First-principles data

| compound | symmetry | case | theory | remark | result |
|---|---|---|---|---|---|
| MnCoPt₃Ni₃ | Pmmm | superlattice with 2/2 periodicity | GGA-PBEsol | - | mass density 14.50 g/cm³; average distance from each atom to its closest neighbor 2.557 Å; length of lattice vector a 3.632 Å; b-axis lattice constant 3.712 Å; cell length c 14.87 Å; mean interatomic distance between manganese and its 12 nearest neighbouring atoms 2.619 Å |
| HfSe₂ | - | 2D sheet, 2L, θ = 180°, Se aligned over a deeper Se atom | PBE+D3(BJ) | - | bilayer binding energy 0.382 J/m² |
| AlGaN₂ | P3m1 | superlattice with 1/1 periodicity | GGA-PBEsol | - | computed energy gap 2.64 eV |
| HfTiSe2S2 | P3m1 | - | r2SCAN+D3(BJ) | - | heat of formation -1.57 eV/atom |
| PtSe₂ | - | 2D sheet, 2L, θ = 180°, Se aligned over a deeper Se atom | SevenNet-0+D3(BJ) (machine-learned potential) | - | bilayer binding energy 0.641 J/m² |
| Zr₂SnSiO₈ | I4̄m2 | - | GGA-PBE | - | hole conductivity effective mass (directional harmonic mean) 3.472 m0 |
| HfTiTaNbN4 | P2 | 2 + 2 superlattice | SevenNet-0 (machine-learned potential) | - | heat of formation -1.40 eV/atom |
| ScInGaN3 | Cm | - | PET-OMat-S (machine-learned potential) | - | Hill-averaged shear modulus G_H 59.88 GPa; Hill Young's modulus E_H 157.0 GPa; highest Γ-point phonon frequency of the simulation cell 608.3 cm⁻¹ |
| InGaS₂ | - | 2D sheet, parallel-stacked bilayer with S directly above non-interfacial S | PBE+D3(BJ) | - | length of lattice vector a 3.732 Å; average distance from each atom to its closest neighbor 2.446 Å; vertical distance between the top and bottom atoms 12.80 Å; vertical separation of the two layer centers 7.868 Å |
| WS₂ | - | 2D sheet, bilayer, 180° twist, S on top of S | PBE+D3(BJ) | - | computed energy gap 1.64 eV |
| Li6O2BrCl | P4/mmm | 1 + 1 superlattice | MACE-MPA-0 (machine-learned potential) | - | Hill-averaged shear modulus G_H 39.82 GPa; Hill Young's modulus E_H 97.00 GPa; Poisson's ratio (Hill) 0.218; aggregate compressional wave velocity V_P 6.609 km s⁻¹; shear sound speed (polycrystalline) 3.968 km s⁻¹; Debye temperature Θ_D from the average sound velocity 564.5 K |
| RbLiSe₂ | P6₃/mmc | - | GGA-PBEsol | doubtful | hole conductivity effective mass (directional harmonic mean) 0.913 m0 |